DFT results

cubic Y2O3 [Ia-3], Fe on Y's site, on the 8a site with 6 O neighbours at a mean 2.28 Å by DFT-HSE06 -> nearest-neighbor Fe-O distance (charge state -1) 2.24 Å, displacement of Fe from the lattice site in charge state -1 0.04 Å, nearest-neighbor Fe-O distance (charge state -2) 1.97 Å, displacement of Fe from the lattice site in charge state -2 0.97 Å
ordered Hf0.5Zr0.5O2 [P-1], substitutional iron impurity at the zirconium site, ordered phase of the alloy by DFT-r2SCAN (remark: this charge state isn't settled) -> nearest-neighbor Fe-O distance (charge state +3) 1.77 Å, displacement of Fe from the lattice site in charge state +3 0.46 Å
ferroelectric LiO3Ta, substitutional iron impurity at the tantalum site by DFT-HSE06 -> nearest-neighbor Fe-O distance (charge state 0) 1.76 Å, displacement of Fe from the lattice site in charge state 0 0.01 Å, nearest-neighbor Fe-O distance (charge state -2) 1.94 Å, displacement of Fe from the lattice site in charge state -2 0.03 Å, nearest-neighbor Fe-O distance (charge state -3) 2.02 Å, displacement of Fe from the lattice site in charge state -3 0.04 Å